crystal	space group	case	method	remark	result
bixbyite indium(III) oxide	No. 206	Zn-H pair (Zn_In–Hᵢ), charge +1, spin 1/2, on the In site with 6 O at a mean 2.19 Å, about C1 symmetry, nucleus: In with 6 O at 2.15 to 2.26 Å, 2.26 Å from the atom with the most spin	r²SCAN on HSE06 geometries	-	quadrupole coupling eQVzz/h of ¹¹⁵In 156 MHz; net spin on the atom (in its Voronoi cell) -0.005 electrons
IGZO	No. 10	Se substituting for O (Se_O), Ga and Zn ordered in rows, charge +1, spin 1/2, on the O site with 2 Ga and 2 Zn at a mean 2.03 Å, about Cs symmetry, nucleus: In with 6 O at 2.12 to 2.27 Å, 3.44 Å from the atom with the most spin	DFT-HSE06	this charge is never the stable one	quadrupole coupling eQVzz/h of ¹¹⁵In 176 MHz; field-gradient asymmetry η 0.80; net spin on the atom (in its Voronoi cell) -0.001 electrons; net s spin on the atom (in its PAW sphere) -0.001 electrons; net p spin on the atom (in its PAW sphere) -0.002 electrons